Calculated properties

PBEsol run on Sn2PAs (R3m) finished: formation energy per atom = 0.05 eV atom⁻¹
r2SCAN run on TiVP (Pmmn) (remark: doubtful: it includes the strain energy of another functional's geometry) finished: formation energy per atom = -1.11 eV atom⁻¹
SevenNet-0 (machine-learned potential) run on CsKPbF6 (P3m1) finished: formation energy per atom = -2.40 eV atom⁻¹
SG4 run on rocksalt germanium selenide (Fm-3m) finished: formation energy per atom = -0.26 eV atom⁻¹ [measured: GeSe (Pnma): formation enthalpy = -50.3 kJ/mol, or -0.26066 eV/atom (298.15 K)]
MACE-MPA-0 (machine-learned potential) run on Hf2Ti3Mn (R-3m) finished: formation energy per atom = -0.07 eV atom⁻¹
PBEsol run on Ga3AlAs4 (P3m1) finished: formation energy per atom = -0.34 eV atom⁻¹
PET-OMat-S (machine-learned potential) run on In3GaSb4 (R3m) finished: formation energy per atom = -0.11 eV atom⁻¹
r2SCAN run on PbHgSnS3 (P3m1) (remark: doubtful: it includes the strain energy of another functional's geometry) finished: formation energy per atom = -0.39 eV atom⁻¹
LDA run on BaMnSb (P4/nmm) (remark: not the ground state; doubtful: it includes the strain energy of another functional's geometry) finished: formation energy per atom = -0.25 eV atom⁻¹
PBEsol run on V2TaNbN4 (P3m1) finished: formation energy per atom = -1.01 eV atom⁻¹
r2SCAN run on CsRb2KH4 (Cmmm) finished: formation energy per atom = -0.26 eV atom⁻¹
PBEsol run on HfOsCoGa (F-43m) finished: formation energy per atom = -0.43 eV atom⁻¹
LDA run on Ca6Ni3PdRh2 (Immm) finished: formation energy per atom = -0.15 eV atom⁻¹
PBEsol run on SrMg3Cu2 (P6/mmm) finished: formation energy per atom = -0.03 eV atom⁻¹
PBEsol run on MgTi4AlC2 (P-6m2) finished: formation energy per atom = -0.64 eV atom⁻¹
HSE06 run on CsNaHgTe2 (I-4m2) finished: formation energy per atom = -0.84 eV atom⁻¹
HSE06 run on Hf2Ti2N3 (I4/mmm) (remark: doubtful: it includes the strain energy of another functional's geometry) finished: formation energy per atom = -1.55 eV atom⁻¹
PET-MAD-S 1.6 (machine-learned potential) run on Cs2Rb2CdP2 (R-3m) finished: formation energy per atom = -0.46 eV atom⁻¹
r²SCAN-L run on Al2BAs2Sb (Imm2) finished: formation energy per atom = -0.22 eV atom⁻¹
MACE-MPA-0 (machine-learned potential) run on LaGa2AlSb4 (C2/m) finished: formation energy per atom = -0.20 eV atom⁻¹
r²SCAN+D3(BJ)-ATM run on YScGeO5 (C2/c) (remark: doubtful: it includes the strain energy of another functional's geometry) finished: formation energy per atom = -3.14 eV atom⁻¹
PET-OMat-S (machine-learned potential) run on Ag4Cd2Si2SeS7 (Pm) finished: formation energy per atom = -0.45 eV atom⁻¹
optB88-vdW run on TaWMo3 (I4mm) (remark: doubtful: it includes the strain energy of another functional's geometry) finished: formation energy per atom = -0.11 eV atom⁻¹
r2SCAN run on RbInSnBr6 (P312) finished: formation energy per atom = -1.29 eV atom⁻¹
HSE06 run on Pd2AuIn3 (P-3m1) finished: formation energy per atom = -0.52 eV atom⁻¹
PBEsol run on NaBiZr2O6 (Imm2) finished: formation energy per atom = -2.64 eV atom⁻¹
r2SCAN run on Hg2AgAlTe4 (I-42m) finished: formation energy per atom = -0.31 eV atom⁻¹
WC run on Ge5Si3 (Amm2) (remark: doubtful: it includes the strain energy of another functional's geometry) finished: formation energy per atom = 0.02 eV atom⁻¹
r2SCAN run on In3AsSb2 (P-3m1) finished: formation energy per atom = -0.08 eV atom⁻¹
r2SCAN run on TiCu2Zn (F-43m) finished: formation energy per atom = -0.13 eV atom⁻¹
MACE-MPA-0 (machine-learned potential) run on BaCd3Te4 (P4/mmm) finished: formation energy per atom = -0.59 eV atom⁻¹
PET-OMat-S (machine-learned potential) run on TaNbNi2 (P4/mmm) finished: formation energy per atom = -0.15 eV atom⁻¹